First-principles data

α-cristobalite SiO2(101) surface with 4.9 single silanol groups per nm², band of the torsion of OH bonded to Mo (mixed with the bend of OH bonded to Mo; the higher in wavenumber of 2 such; one mode per cell) at the reacting site after the step O-MoCl3(OH)* + H2O → O-MoCl2(OH)2* + HCl (earlier: MoCl5 binds at O-H and loses Cl as HCl, then H2O replaces the grafted group's Cl with OH, releasing HCl), supercell cross-section 1.6 nm²
functional: rev-vdW-DF2
remark: not checked against measurements; the product may have lower forms; less sure, as it couples to atoms that were held
IR intensity per cell with the field normal to the surface: 63 km/mol